{"compound": "Cl substituting for Al at the metastable form of the coincidence interface of IrAl(110) with O-terminated α-quartz SiO2(0001)", "system": "substituting on the most open Al site, one solute atom per 1.27 nm², matched at 10:6 surface cells, rotated by 0°, SiO2 strained by 1.4% and -0.6%", "method": "r²SCAN", "remark": "not checked against measurements; an idealized interface, with no sites tried inside the SiO2; the partner has distorted; the clean interface may be only metastable; the host has moments that may be an artifact; the solute relaxes over 1 Å off that site", "segregation energy relative to a substitutional site in bulk IrAl (negative = favorable segregation) [eV]": -3.83}
{"compound": "substitutional Cl at the Ir site of the Σ5 (310)[001] symmetric tilt grain boundary in CsCl-type IrAl", "system": "substituting on the most open Ir site, one solute atom per 0.85 nm²", "method": "r²SCAN", "remark": "not checked against measurements; the solute relaxes over 1 Å off that site", "segregation energy relative to a substitutional site in bulk IrAl (negative = favorable segregation) [eV]": -1.94}
{"compound": "S substituting for Al at the coincidence interface of IrAl(110) with Ta-terminated WC-type TaN(0001)", "system": "one solute atom per 1.14 nm², matched at 9:16 surface cells, rotated by 5.9°, TaN strained by -0.4% and -4.2%", "method": "r²SCAN", "remark": "not checked against measurements; an idealized interface, with no sites tried inside the TaN", "min E_seg vs. substitutional solute in bulk IrAl (E_seg < 0: segregation favored) [eV]": -2.43}